Q: What does rev-vdW-DF2 give for ZrTiAg in I4mm (+2% uniaxial deformation along [100])?
A: The density of states N(E) averaged over approximately E_F ± 0.2 eV is 0.693 states/eV per atom, the average band velocity magnitude at E_F is 3.224 10⁵ m/s, the strain-induced change in total energy is 2.190 meV atom⁻¹ and the axial stress under uniaxial loading (tensile positive) is 1.962 GPa.

Task: estimate the DFT (LDA) result for Hg₄S₂SeTe in I4̄2m (same cell size and shape as Cd₄S₂SeTe).
Answer: theoretical energy band gap 0.00 eV

Q: What does PET-MAD-S 1.6 (machine-learned potential) give for InGa₃P₃Sb in P3m1 (same cell size and shape as InGa₃As₃Sb) (remark: without LO-TO splitting)?
A: The maximum zone-center phonon frequency (no LO-TO splitting) is 341 cm⁻¹.

Q: What does DFT-PBEsol give for ordered Ba₀.₇₅Ca₀.₂₅Te in Cmmm (under biaxial strain of +2% in the (001) plane)?
A: The static dielectric constant κ is 14.8.

Q: What does DFT-PBEsol give for RbLiZnSe2 in I-4m2?
A: The G_VRH is 18.14 GPa, the aggregate Young's modulus Y (VRH) is 45.02 GPa, the C11 is 69.61 GPa, the C12 is 9.76 GPa and the C13 is 15.40 GPa.

Q: What does DFT-r2SCAN give for Sb₃Se₂ in R3̄m (under biaxial strain of -3.6% in the (0001) plane) (remark: doubtful)?
A: The maximum first-shell bond length around selenium is 3.480 Å.

Q: What does PET-OMat-S (machine-learned potential) give for SrNiMn₂ in R3m (remark: not the ground state)?
A: The cell volume per atom is 21.8 Å³/atom.

Task: estimate the vdW-DF3-opt2 result for MgSc₂Hf in P4/mmm.
Answer: density of states N(E) averaged over approximately E_F ± 0.2 eV 1.120 states/eV per atom and average band velocity magnitude at E_F 2.071 10⁵ m/s